Simulation summary

- trigonal Al3N2P (space group P3m1): DFT-PBEsol Debye temperature derived from elastic moduli 633.0 K